Calculated properties

compound	space group	case	functional	result
C2H6Zn	P21/c	at 2 GPa	HSE06+D3	calculated E_gap 5.55 eV
Hf-Co-Sn compound HfCo2Sn	P4_2/mmc, no. 131	without spin polarization	r²SCAN	mean density of states in a window of roughly ±0.4 eV centred on EF 0.870 states/eV per atom
copper gallium aluminum telluride (CuGa4AlTe8)	P-42m, no. 111	+3% uniaxial deformation along [001], cell otherwise fixed	r²SCAN	median optical transition energy E_med 3.810 eV; E_strained − E_unstrained 4.388 meV/atom; uniaxial stress (tension positive) 1.531 GPa
C6H2Cl2O4	P2_1/c, no. 14	biaxially strained by +2% in the (001) plane, cell otherwise fixed	rVV10	calculated lowest direct bandgap 0.992 eV